DFT (PBEsol) predicts that V_Nb^{0} in tetragonal Nb4NiGa in P4/mcc (24-atom supercell, referenced to the pure elements) has a formation energy of 3.4 eV.

r²SCAN+rVV10 predicts that V_F^{0} (3-fold site) in monoclinic BaSr2ZnF8 in P2/m (36-atom simulation cell) has a net spin moment of the cell of 1 μB and a largest spin moment on one atom of 0.158 μB.

HSEsol gives Te substituting for Se (3-fold site) in Bi10Se3 in R-3m (1 in 12) a computed gap between filled and empty levels of 0.000 eV.

HSE06 hybrid DFT predicts that Nb2Tl5S4Cl9 in Immm has a computed widest gap near the Fermi level of 2.540 eV and a computed gap between filled and empty levels of 2.540 eV.

HSE06 hybrid DFT gives La3Pt4Ga4 in C2/m a density of states within about 0.4 eV of the Fermi level of 0.395 states/eV per atom.

DFT (PBEsol) gives a (010)-oriented film of Ca2Pt2Cd (ca. 9 Å thick) a density of states within about 0.2 eV of the Fermi level of 0.399 states/eV per atom.

r²SCAN+rVV10 predicts that a freestanding sheet of monoclinic NbMoS4 in Cm (2L) has a computed band gap of 0.0 eV.

r2SCAN meta-GGA predicts that orthorhombic ditantalum silicide (Ta2Si) in Pnma has a density of states within about 0.4 eV of the Fermi level of 0.338 states/eV per atom.

HSE06 hybrid DFT gives Ge_Sn in tetragonal PdAgSn4 in P4/mmm (1/16 substitution) a substitution energy of 0.4 eV.

r²SCAN+rVV10 gives tetragonal VPt6Pd in P4/mmm a density of states within about 0.4 eV of the Fermi level of 1.007 states/eV per atom.

r2SCAN meta-GGA predicts that NiAu3 in P4/mmm has a computed band gap of 0.0 eV.

r²SCAN+D4 predicts that a neutral Zn vacancy (site 3 of 3) in MgCd2Zn3Te6 in Pmm2 (24-atom cell) (remark: doubtful) has a computed widest gap near the Fermi level of 1.582 eV.

SevenNet-0 (machine-learned potential) gives HfGeSi2O8 in Cmm2 a volume of 10 Å³/atom.

SCAN+rVV10 gives V_Ti^{0} in hexagonal Ti2SnN in P6_3/mmc (32-atom supercell, referenced to the pure elements) (remark: doubtful: it includes the strain energy of another functional's geometry) a formation energy of 2.2 eV.

r2SCAN meta-GGA gives monoclinic Cs2In2As2O in C2/m a volume of 30 Å³/atom.

MS1 gives a (11-20) slab of trigonal RbSnInCl6 in P312 (d_slab = 3.5 Å) an ionization energy of 6.9 eV.

r2SCAN meta-GGA predicts that a (11-20) slab of rhombohedral La2PtAl in R3m (d_slab = 9.1 Å) has a work function of 3.3 eV.

r²SCAN+D3(BJ)-ATM predicts that a (010) slab of orthorhombic LiCNS in Pnma (d_slab = 7.3 Å) has a surface energy of 0.2 J/m2.

SevenNet-l3i5 (machine-learned potential) predicts that thortveitite (scandium disilicate) in C2/m has a bulk modulus of 160 GPa.

DFT (PBEsol) gives tetragonal NbW3Si8 in P4/mmm a density of states within about 0.4 eV of the Fermi level of 0.203 states/eV per atom.

AM05 gives trigonal SrAg6In4 in P3 a density of states within about 0.4 eV of the Fermi level of 0.386 states/eV per atom.

DFT (PBEsol) gives a (001)-oriented film of Pt2SnBi (~15 Å slab cut parallel to {10-10} of the hexagonal parent structure, with Sb occupying the outermost Bi sites) a work function of 4.8 eV.

DFT (PBEsol) predicts that Sn substituting for Y in Y2Ru2O7 in Fd-3m (1 in 8) (remark: doubtful: the cells may be in different spin or electronic states, so their differences needn't come from the stated change) has a density of states within about 0.4 eV of the Fermi level of 0.653 states/eV per atom, a spin polarisation near the Fermi level of -7.55 %, a net spin moment of the cell of 1.455 μB and a largest spin moment on one atom of 0.923 μB.

r2SCAN meta-GGA gives hexagonal SrCuP in P-6m2 a density of states within about 0.4 eV of the Fermi level of 0.207 states/eV per atom.

r2SCAN meta-GGA gives a (110)-oriented film of Sc2NiAl (approximately 9 Å thick, with Mg on the outermost Al sites) a work function of 4.0 eV.

r2SCAN meta-GGA gives Re_Sb in tetragonal Cu3SbSe4 in I-42m (1/4 substitution) a lattice constant a of 5.631 Å, a lattice constant c of 11.22 Å, a mean distance from the doped site to its 4 nearest neighbours of 2.357 Å and a change in volume per atom of -1.751 %.

DFT (PBEsol) gives P_Sb in cubic copper(I) hexafluoroantimonate (CuSbF6) in Fm-3m (1/4 substitution) a substitution energy of -1.8 eV.

HSE06 hybrid DFT gives Sc4Mn4PbSi3 in I4mm a computed band gap of 0.0 eV.

r²SCAN-L gives triclinic Nb5AsTe2 in P1 (middle pair) a density of states within about 0.4 eV of the Fermi level of 0.623 states/eV per atom.

HSE06 hybrid DFT predicts that monoclinic Ti4C2SnPb in P2/m has a volume of 15 Å³/atom.

r²SCAN+SOC predicts that Ni_Ag in L12 Ag3In (16.7% Ni doping) has a density of states within about 0.4 eV of the Fermi level of 0.375 states/eV per atom.

r2SCAN meta-GGA predicts that Pu_U in tetragonal potassium uranate (K2UO4) in I4/mmm (1/5 substitution) has a net spin moment of the cell of 1.998 μB and a largest spin moment on one atom of 2.401 μB.